1. Ba2CdB2O6 (space group C2/m): rev-vdW-DF2 mass per unit volume 5.59 g/cm³, decomposition energy (negative if stable) -26 meV/atom
2. Ti2ON2 (space group P1): r2SCAN+rVV10 mass per unit volume 4.46 g/cm³, decomposition energy (negative if stable) 62 meV/atom, E_coh 6.65 eV/atom
3. AgPtPS2 (space group Cmc21): rev-vdW-DF2 mass per unit volume 7.18 g/cm³, decomposition energy (negative if stable) 6 meV/atom
4. Ni3AlO6 (space group R3): r2SCAN+U mass per unit volume 5.51 g/cm³, decomposition energy (negative if stable) 74 meV/atom, total density of states (TDOS) at E_F 0.36 per eV per atom
5. HfNdSbO6 (space group P312): HSE06 mass per unit volume 7.12 g/cm³, decomposition energy (negative if stable) 39 meV/atom
6. Ga4In2O9 (space group P-3c1): r²SCAN mass per unit volume 6.80 g/cm³, decomposition energy (negative if stable) 51 meV/atom, E_coh 4.74 eV/atom
7. WHo3B7 (space group Cmcm): r²SCAN mass per unit volume 9.69 g/cm³, decomposition energy (negative if stable) -16 meV/atom, total density of states (TDOS) at E_F 0.12 per eV per atom
8. Tl4SnSe3 (space group I4/mcm): r2SCAN+rVV10 mass per unit volume 8.77 g/cm³, decomposition energy (negative if stable) 35 meV/atom, E_coh 3.03 eV/atom, total density of states (TDOS) at E_F 0.00 per eV per atom [measured: Tl4SnSe3 (tetragonal, P4/ncc): density 8.43 g/cm³ (calculated from lattice parameters, X-ray)]
9. V2Ti3Si3 (space group P63/mcm): r²SCAN mass per unit volume 4.79 g/cm³, decomposition energy (negative if stable) -33 meV/atom, total density of states (TDOS) at E_F 0.44 per eV per atom
10. Cr2Ag5F12 (space group P-1): r²SCAN mass per unit volume 5.39 g/cm³, decomposition energy (negative if stable) 3 meV/atom, E_coh 3.71 eV/atom, total density of states (TDOS) at E_F 0.33 per eV per atom
11. CdP2 (space group P-3m1): r2SCAN+D4 mass per unit volume 5.31 g/cm³, total density of states (TDOS) at E_F 0.309 per eV per atom [measured: CdP2 (α, Pna21): density 4.19 g/cm³ (single crystal, directly measured density)]
12. Cu6Pd6La (space group Immm): r²SCAN mass per unit volume 10.14 g/cm³, decomposition energy (negative if stable) 0 meV/atom, E_coh 4.33 eV/atom, total density of states (TDOS) at E_F 0.30 per eV per atom
13. SiTe (space group R3m): r2SCAN+D4 mass per unit volume 4.98 g/cm³, decomposition energy (negative if stable) 325 meV/atom
14. AlMg2AgS4 (space group I-42m): r²SCAN mass per unit volume 2.96 g/cm³, decomposition energy (negative if stable) 7 meV/atom, E_coh 3.99 eV/atom
15. MgAg2GeS4 (space group I-4): r²SCAN mass per unit volume 4.09 g/cm³, decomposition energy (negative if stable) 3 meV/atom, E_coh 3.55 eV/atom
16. Ni2Bi3 (space group P63/mmc): r²SCAN mass per unit volume 10.97 g/cm³, E_coh 3.20 eV/atom, total density of states (TDOS) at E_F 0.37 per eV per atom
17. Pr4GaSe3 (space group Pm-3m): r²SCAN mass per unit volume 6.50 g/cm³, decomposition energy (negative if stable) -14 meV/atom, total density of states (TDOS) at E_F 0.28 per eV per atom
18. CoFe8 (space group I4/mmm): r²SCAN mass per unit volume 8.01 g/cm³, decomposition energy (negative if stable) 2 meV/atom, E_coh 4.73 eV/atom, total density of states (TDOS) at E_F 0.71 per eV per atom
19. ZnNi3B2 (space group C2/m): r²SCAN mass per unit volume 7.93 g/cm³, decomposition energy (negative if stable) -14 meV/atom, E_coh 4.93 eV/atom, total density of states (TDOS) at E_F 0.31 per eV per atom
20. CaBe2Ge2-type Ir2NdSi2: r²SCAN mass per unit volume 11.32 g/cm³, decomposition energy (negative if stable) 26 meV/atom, total density of states (TDOS) at E_F 0.48 per eV per atom
21. CuRh4Sc3 (space group R-3m): r²SCAN mass per unit volume 8.21 g/cm³, decomposition energy (negative if stable) -3 meV/atom, E_coh 5.56 eV/atom, total density of states (TDOS) at E_F 0.39 per eV per atom
22. MgHgO2 (space group R-3m): r²SCAN mass per unit volume 8.00 g/cm³, decomposition energy (negative if stable) -2 meV/atom, E_coh 3.65 eV/atom
23. BiLa3O7 (space group Cmcm): r²SCAN mass per unit volume 6.96 g/cm³, decomposition energy (negative if stable) -62 meV/atom, E_coh 6.02 eV/atom
24. Hf3SiC2 (space group P63/mmc): r²SCAN mass per unit volume 11.20 g/cm³, decomposition energy (negative if stable) 58 meV/atom, E_coh 7.45 eV/atom, total density of states (TDOS) at E_F 0.27 per eV per atom
25. Nb2As3 (space group C2/m): r²SCAN mass per unit volume 7.02 g/cm³, decomposition energy (negative if stable) 168 meV/atom, E_coh 4.81 eV/atom, total density of states (TDOS) at E_F 0.45 per eV per atom
26. åkermanite-type CoSr2Si2O7: r2SCAN+U mass per unit volume 4.01 g/cm³, decomposition energy (negative if stable) -17 meV/atom
27. AlBa2 (space group C2/m): optB86b-vdW mass per unit volume 3.68 g/cm³, decomposition energy (negative if stable) 72 meV/atom, total density of states (TDOS) at E_F 1.61 per eV per atom
28. GaY3O6 (space group R-3), without spin polarization: r²SCAN mass per unit volume 5.34 g/cm³, E_coh 6.63 eV/atom
29. Al4In4Mn4Y (space group I4/mmm): r²SCAN mass per unit volume 6.11 g/cm³, decomposition energy (negative if stable) 133 meV/atom, E_coh 3.38 eV/atom, total density of states (TDOS) at E_F 0.48 per eV per atom
30. Mg5NdSb4 (space group P-3m1): r2SCAN+rVV10 mass per unit volume 4.63 g/cm³, decomposition energy (negative if stable) 12 meV/atom, total density of states (TDOS) at E_F 0.23 per eV per atom
31. TlNaS3 (space group Cmc21): r2SCAN+rVV10 mass per unit volume 4.43 g/cm³, decomposition energy (negative if stable) 87 meV/atom, E_coh 3.02 eV/atom
32. ThSi2-type YSi2 (space group I41/amd): r²SCAN mass per unit volume 4.18 g/cm³, decomposition energy (negative if stable) 78 meV/atom, E_coh 5.05 eV/atom, total density of states (TDOS) at E_F 0.42 per eV per atom [measured: density 4.39 g/cm³ (tetragonal, theoretical density)]